{"formula": "SiOCH model surface of methylated a-SiO₂ (2.8 Si-CH₃/nm², 1.4 OH/nm²)", "case": "reaction O-H* + Ru(tmm)(CO)3 → O-Ru(CO)3(tmm·H)* (Ru(tmm)(CO)3 = tricarbonyl(trimethylenemethane)ruthenium) at a full inhibitor layer of octylphosphonic acid (bound by OctPO3H2 + OH* → PC8H18O3* + H2O; 0.7 per nm²), 1.45 nm² cell", "xc": "optB88-vdW//r2SCAN+rVV10", "remark": "not checked against measurements; one patch of a glass that a learned potential made; the slab may have a lower form", "transition-state energy (relative to the separated reactants) [eV]": 1.66, "activation barrier (from the adsorbed state) [eV]": 2.54, "shift of the transition-state energy by the inhibitor (inhibited less uninhibited surface, each at its best site) [eV]": 1.44, "reaction energy (from the separated reactants to the adsorbed products) [eV]": 0.69}
{"formula": "bare Cu(111) surface", "case": "C atom (bonded to 3 H and Al, and to Cu of the surface) of intact adsorbed AlMe3, coverage 1.14 per nm²", "xc": "r2SCAN+rVV10", "shortest bond length C-H [Å]": 1.09, "longest bond length C-H [Å]": 1.11, "bond length C-Al [Å]": 2.12, "bond length C-Cu (to the surface) [Å]": 2.18, "height above the adsorbate-free surface's top heavy atom [Å]": 2.3}
{"formula": "otherwise H-covered Si(001) with a (2×1) reconstruction", "case": "reaction SbH3(g) → SbH2* + H* (dissociative adsorption) at the two atoms of one dimer (bare Si and bare Si), 2.36 nm² cell", "xc": "HSE06-D3(BJ)//r2SCAN+rVV10 with a ωB97M-V cluster correction", "remark": "r2SCAN+rVV10 missed its lab check on barriers", "activation barrier (from the adsorbed state) [eV]": 0.61, "transition-state energy (relative to the separated reactants) [eV]": -0.27, "reverse barrier [eV]": 2.59}
{"formula": "InGaZnO₄ (amorphous, low density, 5.53 g/cm³)", "case": "In atom (neighbours O at 2.06, 2.19, 2.27 and 2.30 Å; nearest metal In at 3.19 Å; 2.27 Å from the defect) with the most spin in its sphere at an O vacancy (charge +1; the missing O was bonded to 1 In, 1 Ga and 1 Zn; nearest metals In at 2.3 Å, Zn at 2.3 Å, Ga at 2.6 Å, Zn at 3.2 Å and Zn at 3.4 Å)", "xc": "LAK on r2SCAN geometries", "remark": "not checked against measurements; a learned potential made the glass; it may ionize in a larger cell; the isotropic part lacks core polarization", "isotropic ¹¹⁵In hyperfine coupling [MHz]": 5472, "principal ¹¹⁵In hyperfine value (smallest in size) [MHz]": 5384, "principal ¹¹⁵In hyperfine value (middle in size) [MHz]": 5395, "principal ¹¹⁵In hyperfine value (largest in size) [MHz]": 5637}
{"formula": "Y- and Ta-codoped o-ZrO₂ (Pca2₁), Y at 6.25% and Ta at 6.25% of the cation sublattice", "case": "clamped to the polar phase's (001) plane at -2% biaxial strain, in its own lowest orientation, one quasi-random Zr28Y2Ta2O64 cell", "xc": "LDA", "remark": "not checked against measurements", "energy relative to the polar Pca21 film [meV per formula unit]": -24.0}
{"formula": "H-terminated Ge(111)", "case": "reaction Si3H8(g) + H* → SiH3* + Si2H6(g) (exchange with a surface group; the two bonds swap partners) at a surface Ge atom, 1.25 nm² cell", "xc": "rev-vdW-DF2//r2SCAN+rVV10", "remark": "not checked against measurements", "activation barrier (from the adsorbed state) [eV]": 1.93, "transition-state energy (relative to the separated reactants) [eV]": 1.62, "reverse barrier (from the adsorbed products) [eV]": 2.23, "overall barrier (largest rise from any state to a later one, desorption included) [eV]": 1.93}
{"formula": "aluminum nitride (AlN)", "case": "substitutional Pb on the Al site, charge +1, no free-carrier scattering, 1e20 defects/cm³", "xc": "PBEsol (partly with r2SCAN force constants) + T-matrix and Boltzmann transport", "remark": "the same calculation in r2SCAN missed its lab check on dopants that give free carriers; the defect's scattering is probably a little low; from a small supercell, whose images affect the defect strongly", "lattice thermal conductivity at 300 K (perpendicular to c) [W/(m K)]": 105, "lattice thermal conductivity at 300 K (along c) [W/(m K)]": 111}
{"formula": "the reaction Ru(acac)2(CO)2* → Ru(acac)2(CO)* + CO* on Ru(0001) precovered with 5.0 H per nm²", "case": "1.59 nm² cell, acac: acetylacetonate", "xc": "harmonic transition-state theory on optB88-vdW//rev-vdW-DF2", "remark": "the same calculation in rev-vdW-DF2 missed its lab check on clean surfaces' barriers; the search may have missed a lower arrangement of the layer; may be too fast, as any rise to the separated fragments isn't counted", "log10 of the forward rate constant in s⁻¹ (200 °C)": 11.8, "log10 of the forward rate constant in s⁻¹ (300 °C)": 11.9, "log10 of the forward rate constant in s⁻¹ (400 °C)": 12.0}
{"formula": "single gas-phase pair of neutral Be and Lu atoms", "case": "lowest electronic state found, relative to the separate atoms", "xc": "scalar-relativistic CCSD(T)", "remark": "not checked against measurements", "interaction energy (2.4 Å apart) [eV]": -0.272}
{"formula": "OH-terminated amorphous HfO₂ (6.7 OH nm⁻²)", "case": "reaction O-H* + HfCl4 → O-HfCl3* + HCl at a full inhibitor layer of butylamine (bound by BuNH2 + OH* → C4H10N* + H2O; 4.2 per nm²), less one molecule per cell,, 1.19 nm² cell", "xc": "rev-vdW-DF2//r2SCAN+rVV10", "remark": "not checked against measurements; one patch of a glass that a learned potential made", "reaction energy (from the separated reactants to the adsorbed products) [eV]": -0.74}
{"formula": "diamond (carbon)", "case": "substitutional In atom", "xc": "r2SCAN", "remark": "the spin is unsure", "unpaired electrons (charge +1)": 2, "unpaired electrons (charge 0)": 1, "unpaired electrons (charge -1)": 0.0, "local moment on the In atom (charge +1, in its PAW sphere) [μB]": 0.32, "local moment on the In atom (charge 0, in its PAW sphere) [μB]": 0.16}
{"formula": "bare Mo(110)", "case": "N atom (bonded to 3 H, and to Mo of the surface) of intact adsorbed NH3, coverage 0.89 per nm²", "xc": "RPBE ΔSCF on r2SCAN+rVV10 geometries", "core-level N 1s binding energy (from the Fermi level, calibrated to one measured line) [eV]": 400.08}